Compound & Symmetry & System & Method & Remark & Result \\
\hline
α-Al2O3 & R-3c & Ca on Al's site next to interstitial Cu, charge -1, spin 1/2, about C3 symmetry, nucleus: Al with 3 O at 1.78 Å and 1 Cu at 2.14 Å, with the most spin & DD-PBE0 on HSE06 geometries & this charge is never the stable one & ²⁷Al C$_Q$ -14.6 MHz; ∫(ρ↑ − ρ↓) dV over the atom's Voronoi cell 0.314 electrons \\
wurtzite AlN & P6$_3$mc & hafnium-zinc pair (Hf$_{Al}$–Zn$_{Al}$), charge -1, spin 1/2, about Cs symmetry, nucleus: Al with 4 N at 1.89 to 1.93 Å, 2.99 Å from the atom with the most spin, mean of 2 alike & HSE06 & - & ²⁷Al C$_Q$ -1.42 MHz; asymmetry parameter of the electric-field-gradient (EFG) tensor 0.27; ∫(ρ↑ − ρ↓) dV over the atom's Voronoi cell 0.120 electrons; atomic s spin population ρ$_s$ (PAW sphere) 0.002 electrons; N$_p$↑ − N$_p$↓ in the atom's PAW sphere 0.014 electrons; d-orbital spin population in the atom's PAW sphere 0.013 electrons \\